bare TiN(100), reaction [C6H6N]* + W(CO)6 → [C6H6N]W(CO)5* + CO at a full inhibitor layer of aniline (bound by aniline → C6H6N* + ½ H2; 4.5 per nm²), 1.78 nm² cell, gas at 10 Pa / transition-state theory on rev-vdW-DF2//r²SCAN+rVV10 (remark: not checked against measurements; from a constrained structure, not a true saddle; its electronic state is in doubt; the final products' energy is unknown; with estimated vibrations) / log₁₀ of the net reaction rate per surface site (s⁻¹) at 150 °C, side reactions ignored: -67.0 / log₁₀ of the net reaction rate per surface site (s⁻¹) at 250 °C, side reactions ignored: -54.6 / log₁₀ of the net reaction rate per surface site (s⁻¹) at 350 °C, side reactions ignored: -46.1
clean tungsten (110) surface, reaction Hf(NMe2)4 → Hf(NMe2)3* + NMe2* (Hf(NMe2)4 = tetrakis(dimethylamido)hafnium) at a full inhibitor layer of (dimethylamino)dimethyl(3,3,3-trifluoropropyl)silane (bound by SiMe2(C2H4CF3)(NMe2) → SiC6H13NF3* + CH3*; 1.3 per nm²), 1.48 nm² periodic slab, gas held at 10 Pa / transition-state theory on r²SCAN+rVV10 (remark: not checked against measurements; an unconfirmed saddle; the inhibitors move aside, over an unknown barrier; with estimated vibrations) / log10 of the pre-exponential factor for the reaction from the adsorbed state in s⁻¹ at 250 °C: 8.2 / log10 k_fwd (k_fwd in s⁻¹, adsorbed reactant) at 250 °C: 2.1
clean copper (111) surface, reaction HfCl4 → HfCl3* + Cl* at a full inhibitor layer of isopropanol (bound by iPrOH → C3H7O* + ½ H2; 3.4 per nm²), 1.48 nm² surface unit cell / optB88-vdW//r²SCAN+rVV10 (remark: not checked against measurements; includes a rearrangement of the surface; the inhibitors move aside, over an unknown barrier; the top may be a constrained point on the way into the layer) / ΔE‡ relative to the separated reactants: -0.17 eV / shift of the transition-state energy by the inhibitor, inhibited less uninhibited surface, each at its best site: 0.54 eV
(0001)-oriented Ru with a (2×2) superstructure of hcp-bound O (one O per four surface Ru atoms), reaction MoO2Cl2 → MoO2Cl* + Cl* at a full inhibitor layer of butanethiol (bound by BuSH → C4H9S* + ½ H2; 5.7 per nm²), 1.76 nm² surface unit cell / r²SCAN+rVV10 (remark: not checked against measurements; the inhibitors move aside, over an unknown barrier) / ΔE, separated reactants → adsorbed products: 0.40 eV